We ran LAK on r²SCAN geometries on an O atom (bonded to 2 In and 2 Zn; 3.53 Å from the defect) at an O vacancy (charge 0; the missing O was bonded to 3 In and 1 Zn; nearest metals Zn at 1.9 Å, In at 2.1 Å, In at 2.2 Å, In at 2.7 Å and Zn at 3.3 Å) in amorphous In-Zn-O with In:Zn = 1:1 (remark: such values missed their lab check; a learned potential made the glass; the structure isn't a minimum in HSE06; it may ionize in a larger cell) and found that its ¹⁷O QCC (C_Q) is -1.55 MHz.
When an O atom (bonded to 1 In, 1 Ga and 1 Zn; 1.89 Å from the defect) at an O vacancy holding two H (charge +2; as one H on metal and a hydroxyl; the missing O was bonded to 3 In and 1 Ga; nearest metals Ga at 1.8 Å, In at 2.3 Å, In at 2.3 Å, In at 2.3 Å and In at 3.5 Å) in a-In–Ga–Zn–O with cation ratio In:Ga:Zn = 5:1:3 is calculated with LAK on r²SCAN geometries (remark: such values missed their lab check; a learned potential made the glass), the ¹⁷O QCC (C_Q) is 4.40 MHz.
We ran LAK on r²SCAN geometries on an O atom (bonded to 2 Ga and 1 Zn; 2.55 Å from the defect) at interstitial H (charge -1; as H on metal; nearest metals Ga at 1.6 Å, Zn at 1.8 Å, Zn at 2.8 Å, Ga at 2.9 Å and Ga at 2.9 Å) in amorphous Ga-Zn-O with Ga:Zn = 1:2 (remark: such values missed their lab check; a learned potential made the glass; usually not the lowest form at this charge) and found that its ¹⁷O QCC (C_Q) is -4.71 MHz.
We ran HSE06 on r²SCAN geometries on an O atom (bonded to 2 Ga and 1 Zn; 3.84 Å from the defect) at interstitial H (charge -1; as H on metal; nearest metals Zn at 1.7 Å, Zn at 1.9 Å, In at 2.2 Å, Zn at 2.7 Å and Ga at 3.5 Å) in amorphous In-Ga-Zn oxide (In:Ga:Zn = 1:1:2) (remark: such values missed their lab check; a learned potential made the glass; usually not the lowest form at this charge) and found that its ¹⁷O QCC (C_Q) is 6.11 MHz.
When an O atom (bonded to 1 In, 2 Ga and 1 Zn; 3.35 Å from the defect) at interstitial H (charge +1; as a hydroxyl; nearest metals In at 2.6 Å, Ga at 2.6 Å, In at 2.7 Å, Ga at 2.7 Å and Ga at 3.0 Å) in a-In–Ga–Zn–O with cation ratio In:Ga:Zn = 2:2:1 is calculated with DFT (r2SCAN) (remark: such values missed their lab check; a learned potential made the glass), the ¹⁷O QCC (C_Q) is 3.92 MHz and the asymmetry parameter η of the electric field gradient tensor is 0.83.
We ran LAK on r²SCAN geometries on an O atom (bonded to 4 In; 3.67 Å from the defect) at an O vacancy (charge 0; the missing O was bonded to 3 In; nearest metals In at 1.7 Å, In at 2.0 Å, In at 2.6 Å, In at 3.8 Å and In at 3.8 Å) in non-crystalline In₂O₃ (remark: such values missed their lab check; a learned potential made the glass; it may ionize in a larger cell) and found that its ¹⁷O QCC (C_Q) is -2.64 MHz.
When an O atom (bonded to 1 In and 2 Zn at 1.85 to 2.08 Å) in amorphous InGaZnO4 of low density (4.75 g/cm³) (defect-free, quenched sample 2) is calculated with DFT (r2SCAN) (remark: such values missed their lab check; a learned potential made the glass), the ¹⁷O QCC (C_Q) is 5.76 MHz and the asymmetry parameter η of the electric field gradient tensor is 0.37.
When an O atom (bonded to 1 In, 2 Ga and 1 Zn at 1.83 to 2.30 Å) in a-In–Ga–Zn–O with cation ratio In:Ga:Zn = 1:2:1 (defect-free, melt-quenched sample 1) is calculated with LAK on r²SCAN geometries (remark: such values missed their lab check; a learned potential made the glass), the ¹⁷O QCC (C_Q) is 2.13 MHz.
We ran LAK on r²SCAN geometries on an O atom (bonded to 1 In and 3 Zn; 3.01 Å from the defect) at an O vacancy holding two H (charge 0; as two H on metals; the missing O was bonded to 2 Ga and 1 Zn; nearest metals Ga at 1.7 Å, Zn at 2.0 Å, Ga at 2.0 Å, Ga at 3.1 Å and In at 3.4 Å) in a-In–Ga–Zn–O with cation ratio In:Ga:Zn = 1:3:2 (remark: such values missed their lab check; a learned potential made the glass) and found that its ¹⁷O QCC (C_Q) is 2.09 MHz.
When an O atom (bonded to 3 In and 1 Zn; to 2 In and 1 Zn without the defect; 3.61 Å from the defect) at interstitial H (charge -1; as a hydroxyl; nearest metals In at 2.5 Å, Zn at 2.6 Å, In at 2.7 Å, In at 2.9 Å and In at 2.9 Å) in amorphous In-Zn-O with In:Zn = 2:1 is calculated with LAK on r²SCAN geometries (remark: such values missed their lab check; a learned potential made the glass; it may ionize in a larger cell; metals trap two of the electrons, and in HSE06 such forms are almost never as stable as charge +1; includes a lasting rearrangement of the glass), the ¹⁷O QCC (C_Q) is -2.43 MHz.
We ran HSE06 on r²SCAN geometries on an O atom (neighbours Zn at 2.00 Å (which has 4 O), In at 2.08 Å (5 O), In at 2.10 Å (6 O), Zn at 2.39 Å (5 O); 2.55 Å from the defect) at an O vacancy holding two H (charge 0; as two H on metals; the missing O was bonded to 2 In and 2 Zn; nearest metals Zn at 1.9 Å, In at 2.1 Å, In at 2.2 Å, Zn at 3.0 Å and Zn at 3.3 Å) in amorphous In-Zn oxide (In:Zn = 1:2) (remark: such values missed their lab check; a learned potential made the glass; the sign means little, as η is near 1) and found that its ¹⁷O QCC (C_Q) is -4.74 MHz and its asymmetry parameter η of the electric field gradient tensor is 0.91.
We ran HSE06 on r²SCAN geometries on an O atom (bonded to 3 In and 1 Zn; to 2 In and 1 Zn without the defect; 3.06 Å from the defect) at an O vacancy holding one H (charge +1; as H on metal; the missing O was bonded to 3 In and 1 Ga; nearest metals In at 2.0 Å, In at 2.2 Å, In at 2.3 Å, Ga at 2.8 Å and Zn at 3.2 Å) in a-In–Ga–Zn–O with cation ratio In:Ga:Zn = 3:1:2 (remark: such values missed their lab check; a learned potential made the glass; the sign means little, as η is near 1) and found that its ¹⁷O QCC (C_Q) is 3.06 MHz.
When an O atom (bonded to 4 Zn at 1.89 to 2.03 Å) (the lower in coupling of 2 such) in a-In–Ga–Zn–O with cation ratio In:Ga:Zn = 5:1:6 (defect-free, melt-quenched sample 2) is calculated with LAK on r²SCAN geometries (remark: such values missed their lab check; a learned potential made the glass), the ¹⁷O QCC (C_Q) is -1.07 MHz.
When an O atom (bonded to 1 In and 2 Ga; 2.84 Å from the defect) at an O vacancy (charge 0; the missing O was bonded to 1 In and 2 Ga; nearest metals Ga at 1.6 Å, Ga at 1.7 Å, In at 2.0 Å, Ga at 3.0 Å and Ga at 3.3 Å) in a-In–Ga–Zn–O with cation ratio In:Ga:Zn = 1:4:1 is calculated with LAK on r²SCAN geometries (remark: such values missed their lab check; a learned potential made the glass), the ¹⁷O QCC (C_Q) is 5.21 MHz.
When an O atom (bonded to 1 In, 1 Ga and 1 Zn; 3.66 Å from the defect) at interstitial H (charge +1; as a hydroxyl; nearest metals Ga at 2.4 Å, In at 2.6 Å, In at 2.9 Å, In at 2.9 Å and In at 3.1 Å) in a-In–Ga–Zn–O with cation ratio In:Ga:Zn = 3:2:1 is calculated with LAK on r²SCAN geometries (remark: such values missed their lab check; a learned potential made the glass; includes a lasting rearrangement of the glass), the ¹⁷O QCC (C_Q) is 4.93 MHz.
We ran DFT (r2SCAN) on an O atom (neighbours Ga at 1.86 Å (which has 4 O), In at 2.09 Å (6 O), In at 2.15 Å (6 O); 3.41 Å from the defect) at an O vacancy (charge +2; the missing O was bonded to 3 In and 1 Ga; nearest metals In at 2.4 Å, In at 2.4 Å, In at 2.7 Å, Ga at 3.0 Å and Ga at 3.5 Å) in amorphous In-Ga oxide (In:Ga = 3:1) (remark: such values missed their lab check; a learned potential made the glass; includes a lasting rearrangement of the glass) and found that its ¹⁷O QCC (C_Q) is 3.52 MHz and its asymmetry parameter η of the electric field gradient tensor is 0.64.